Calculated properties

amorphous Si₄₀C₄₄H₆₀ (SiC:H, [H] = 42 at.%), reaction Si-H + H2 → Si-H + H2 of one molecule with one Si-H bond, at one 1.48 Å bond picked as typical, with the attacked Si bonded to H at 1.48, C at 1.85, C at 1.87 and C at 1.89 Å, and the leaving H to 1 Si, with the molecule beside it, before it reacts
functional: r2SCAN+rVV10
remark: the glass is a bond-switching model
Bader charge of the attacked Si: 2.75 e
Bader charge of the leaving H: -0.66 e
Bader charge of the molecule's attacking H: 0.00 e
Bader charge of the transferred H: -0.01 e

Si₂₇C₁₈O₄₅H₅₄ model of porous organosilicate glass (SiCOH) with two methyls for every three silicon atoms, reaction Si-O + H2O → Si-OH + H-O of one molecule with one Si-O bond, at one 1.62 Å bond picked as typical, with the attacked Si bonded to 3 O and 1 C, and the leaving O to 2 Si at an angle of 141° to the bond, before the molecule comes
functional: r2SCAN+rVV10
remark: the glass is a bond-switching model
Bader charge of the attacked Si: 3.15 e
Bader charge of the leaving O: -1.64 e

silicon-rich hydrogenated amorphous silicon nitride (SiN:H) with 13% H (modelled as Si52N56H16), reaction Si-N + H2 → Si-H + H-N of one molecule with one Si-N bond, at one 1.85 Å bond picked for a low transition state, with the attacked Si bonded to 4 N, and the leaving N to 3 Si at angles of 110° and 131° to the bond, in the product
functional: r2SCAN+rVV10
remark: the glass is a bond-switching model
Bader charge of the attacked Si: 3.01 e
Bader charge of the leaving N: -2.00 e
Bader charge of the molecule's attacking H: -0.70 e
Bader charge of the transferred H: 0.45 e

borophosphosilicate glass with three B and two P to 14 Si (modelled as Si28B6P4O75), reaction Si-O + NH3 → Si-NH2 + H-O of one molecule with one Si-O bond, at one 1.66 Å bond picked for a low transition state, with the attacked Si bonded to 4 O, and the leaving O to 1 P and 1 Si at an angle of 123° to the bond, at the transition state
functional: r2SCAN+rVV10
remark: the glass is a bond-switching model; other bonds change too
Bader charge of the attacked Si: 3.22 e
Bader charge of the leaving O: -1.44 e
Bader charge of the molecule's N: -1.66 e
Bader charge of the transferred H: 0.67 e

hydrogenated amorphous silicon carbonitride (SiCN:H) with 39% H (modelled as Si36N22C28H54), reaction Si-N + CH3OH → Si-OCH3 + H-N of one molecule with one Si-N bond, at one 1.75 Å bond picked for a low transition state, with the attacked Si bonded to 1 H and 3 N, and the leaving N to 3 Si at angles of 113° and 122° to the bond, in the product
functional: r2SCAN+rVV10
remark: the glass is a bond-switching model
Bader charge of the attacked Si: 3.03 e
Bader charge of the leaving N: -2.00 e
Bader charge of the molecule's O: -1.40 e
Bader charge of the transferred H: 0.44 e

amorphous SiOCN with 11% H (modelled as Si40O40N18C10H14), reaction Si-C + NH3 → Si-NH2 + H-C of one molecule with one Si-C bond, at one 1.88 Å bond picked as typical, with the attacked Si bonded to 2 O, 1 N and 1 C, and the leaving C to 2 H and 2 Si at angles of 106°, 106° and 129° to the bond, in the product
functional: r2SCAN+rVV10
remark: the glass is a bond-switching model
Bader charge of the attacked Si: 3.18 e
Bader charge of the leaving C: -0.78 e
Bader charge of the molecule's N: -1.67 e
Bader charge of the transferred H: 0.04 e

hydrogen-free a-SiOC containing 9 at.% carbon (Si₄₂C₁₀O₆₄ cell), reaction Si-O + HF → Si-F + H-O of one molecule with one Si-O bond, for one 1.61 Å bond taken as typical, leaving O linking 2 Si at 122°, attacked Si 4-fold coordinated by O, before uptake of the gas molecule
functional: r2SCAN+rVV10
remark: the glass is a bond-switching model
Bader charge of the attacked Si: 3.24 e
Bader charge of the leaving O: -1.62 e

hybrid organosilica glass (SiCOH) with CH₂ substituted for one in four bridging oxygens (simulation cell Si₃₂C₁₆O₄₈H₃₂), reaction Si-O + H2O → Si-OH + H-O of one molecule with one Si-O bond, transition state of the reaction at one 1.63 Å bond chosen for a low-energy saddle point, where the Si under attack has 4 O neighbours and the leaving O has 2 Si, its other bond lying at 134° to this one
functional: r2SCAN+rVV10
remark: the glass is a bond-switching model
Bader charge of the attacked Si: 3.26 e
Bader charge of the leaving O: -1.55 e
Bader charge of the molecule's O: -1.42 e
Bader charge of the transferred H: 0.66 e

carbon-doped oxide (SiCOH) with one CH3 per Si (amorphous Si₂₂C₂₂O₃₃H₆₆ model), reaction Si-CH3 + HCl → Si-Cl + CH4 of one molecule with one Si-CH3 bond, saddle-point configuration for scission of one 1.84 Å bond selected as typical, 3 O and 1 C on the attacked Si, 3 H and 1 Si on the outgoing C, whose other bonds start at 110°, 111° and 112° to it
functional: r2SCAN+rVV10
remark: the glass is a bond-switching model
Bader charge of the attacked Si: 3.18 e
Bader charge of the leaving C: -0.37 e
Bader charge of the molecule's Cl: -0.73 e
Bader charge of the transferred H: 0.03 e

a-Si:H supercell of composition H₁₂Si₁₀₈ (hydrogen atomic fraction 10%), reaction Si-H + H2 → Si-H + H2 of one molecule with one Si-H bond, at one 1.5 Å bond picked for a low transition state, with the attacked Si bonded to 1 H and 3 Si, and the leaving H to 1 Si, with the molecule beside it, before it reacts
functional: r2SCAN+rVV10
remark: a learned potential made the glass
Bader charge of the attacked Si: 0.48 e
Bader charge of the leaving H: -0.62 e
Bader charge of the molecule's attacking H: -0.13 e
Bader charge of the transferred H: 0.00 e

glassy SiO₂, reaction Si-O + HBr → Si-Br + H-O of one molecule with one Si-O bond, at one 1.62 Å bond picked for a low product, with the attacked Si bonded to 4 O, and the leaving O to 2 Si at an angle of 143° to the bond, in the product
functional: r2SCAN+rVV10
remark: a learned potential made the glass
Bader charge of the attacked Si: 3.14 e
Bader charge of the leaving O: -1.49 e
Bader charge of the molecule's Br: -0.68 e
Bader charge of the transferred H: 0.68 e

glassy Si₄O₅N₂, reaction Si-N + NH3 → Si-NH2 + H-N of one molecule with one Si-N bond, at one 1.71 Å bond picked as typical, with the attacked Si bonded to 1 O and 3 N, and the leaving N to 3 Si at angles of 113° and 119° to the bond, in the product
functional: r2SCAN+rVV10
remark: a learned potential made the glass; the attacked bond doesn't fully break
Bader charge of the attacked Si: 3.14 e
Bader charge of the leaving N: -2.05 e
Bader charge of the molecule's N: -1.62 e
Bader charge of the transferred H: 0.49 e

OSG network (SiCOH) of composition Si₃₀C₁₀O₅₅H₃₀ with a third as many CH3 groups as silicon atoms, reaction Si-O + HCl → Si-Cl + H-O of one molecule with one Si-O bond, transition state for one representative 1.63 Å bond, attacked Si coordinated to 3 O and 1 C, leaving O coordinated to 2 Si at 144° to that bond
functional: r2SCAN+rVV10
remark: the glass is a bond-switching model; the highest of 2 saddles
Bader charge of the attacked Si: 3.05 e
Bader charge of the leaving O: -1.49 e
Bader charge of the molecule's Cl: -0.77 e
Bader charge of the transferred H: 0.66 e

amorphous Si₄₄O₆₆ cell representing SiOₓ at x = 1.5, reaction Si-O + HF → Si-F + H-O of one molecule with one Si-O bond, for one 1.64 Å bond taken as typical, leaving O linking 2 Si at 124°, attacked Si 4-fold coordinated by O, before uptake of the gas molecule
functional: r2SCAN+rVV10
remark: the glass is a bond-switching model
Bader charge of the attacked Si: 3.25 e
Bader charge of the leaving O: -1.64 e

a-SiBCN (8 at.% H, Si₂₈B₂₄N₅₄C₈H₁₀ supercell), reaction Si-C + HF → Si-F + H-C of one molecule with one Si-C bond, at one 1.82 Å bond picked for a low transition state, with the attacked Si bonded to 3 N and 1 C, and the leaving C to 1 B and 2 Si at angles of 106° and 133° to the bond, at the transition state
functional: r2SCAN+rVV10
remark: the glass is a bond-switching model; other bonds change too; the attacked bond doesn't fully break
Bader charge of the attacked Si: 3.05 e
Bader charge of the leaving C: -2.39 e
Bader charge of the molecule's F: -0.80 e
Bader charge of the transferred H: 0.39 e

Si₄₄N₆₂H₂₆ supercell representing amorphous SiN:H with 20 at% H, reaction Si-N + HF → Si-F + H-N of one molecule with one Si-N bond, before the molecule arrives at one representative 1.76 Å Si–N bond, attacked Si coordinated by 4 N, leaving N by 3 Si at 120° and 122° to that bond
functional: r2SCAN+rVV10
remark: the glass is a bond-switching model
Bader charge of the attacked Si: 3.08 e
Bader charge of the leaving N: -2.30 e

amorphous SiO₂ containing one OH for every six silicon atoms (simulated as Si₃₆O₇₅H₆), reaction Si-OH + H2O → Si-OH + H2O of one molecule with one Si-OH bond, at one 1.61 Å bond picked as typical, with the attacked Si bonded to 4 O, and the leaving O to 1 H and 1 Si at an angle of 127° to the bond, with the molecule beside it, before it reacts
functional: r2SCAN+rVV10
remark: the glass is a bond-switching model
Bader charge of the attacked Si: 3.26 e
Bader charge of the leaving O: -1.48 e
Bader charge of the molecule's O: -1.25 e
Bader charge of the transferred H: 0.61 e

glassy Si₂N₂O, reaction Si-N + HF → Si-F + H-N of one molecule with one Si-N bond, at the transition state for one representative 1.75 Å Si–N bond, attacked Si coordinated by 4 N, leaving N by 3 Si at 109° and 121° to that bond
functional: r2SCAN+rVV10
remark: a learned potential made the glass; the attacked bond doesn't fully break
Bader charge of the attacked Si: 3.10 e
Bader charge of the leaving N: -2.20 e
Bader charge of the molecule's F: -0.82 e
Bader charge of the transferred H: 0.65 e